Calculated properties

When manganese replacing tin in rutile tin dioxide (total magnetic moment 3 μB for q = 0 and 4 μB for q = -1) is calculated with HSE06 (remark: such values missed their lab check), the Franck–Condon energy E_FC in final charge state 0, from the ground-state geometry of initial charge state -1 is 1.09 eV, the Huang-Rhys parameter for charge state 0, from the relaxed geometry of charge state -1 is 20, the effective phonon frequency ħΩ for charge state 0 in the 0/-1 configuration coordinate diagram is 50 meV, the Franck–Condon energy E_FC in final charge state -1, from the ground-state geometry of initial charge state 0 is 1.12 eV, the Huang-Rhys parameter for charge state -1, from the relaxed geometry of charge state 0 is 22 and the effective phonon frequency ħΩ for charge state -1 in the 0/-1 configuration coordinate diagram is 47 meV. We ran a mean-field microkinetic model on rev-vdW-DF2 (worse than guessing on published processes) on Ir(acac)3-based thermal ALD of iridium on iridium (211) with HCOOH as the reactant gas (doses: 10 Pa for 2 s then 100 Pa for 10 s, with 5 s purges, acac: acetylacetonate) (remark: this model missed its lab check; every site acts as a step edge in the model; the model has no sink for the precursor's carbon, so any that stays limits growth; self-limited growth, with solid C favoured) and found that its net growth per cycle (GPC) of Ir at 300 °C is 0.87 atoms/nm².